crystal & case & method & remark & result \\
\hline
normal-density amorphous SiO$_2$ generated by bond switching & one H2O molecule, at the top of the barrier in one periodic cell's bottleneck, closest contact 1.75 Å between H of the gas and O of the glass, opening centred 2.47 Å from the nearest atom of the undisturbed structure & r2SCAN+rVV10 & the glass is a bond-switching model; a lower path may be missing & harmonic vibrational frequency of the guest's 7th highest mode with the glass atoms frozen 240 cm⁻¹; harmonic vibrational frequency of the guest's 8th highest mode with the glass atoms frozen 120 cm⁻¹ \\
amorphous InGaZnO$_4$ & O atom (bonded to 1 In, 1 Ga and 2 Zn; 3.21 Å from the defect) at an O vacancy (charge 0; the missing O was bonded to 2 Ga and 2 Zn; nearest metals Ga at 1.4 Å, Zn at 1.6 Å, Zn at 2.3 Å, Ga at 2.4 Å and Zn at 3.5 Å) & HSE06 on r2SCAN geometries & such values missed their lab check; a learned potential made the glass & ¹⁷O quadrupole coupling constant (C_Q) -2.79 MHz \\